First-principles data

[WC] BaHfAs2 (barium hafnium arsenide) (R-3m), neutral vacancy on the As sublattice (VAs), 28-atom supercell, elemental reference states (remark: doubtful: it includes the strain energy of another functional's geometry): formation energy = 2.97 eV
[r2SCAN meta-GGA] intermetallic WMo (Cmme), (010) surface plane, slab thickness = 4.5 Å: surface energy = 3.11 J/m²
[PET-OMat-S (machine-learned potential)] CrN (chromium nitride) (P63/mmc): formation energy = -0.60 eV per atom; vs measured: CrN (Fm-3m): formation enthalpy -121 kJ/mol (298 K)
[HSE06 hybrid DFT] In3GaP3Sb (Amm2), neutral vacancy on the P sublattice (VP) (next to 1 Ga and 3 In), 32-atom supercell: calculated widest gap near the Fermi level = 0.269 eV, calculated gap between filled and empty levels = 0.000 eV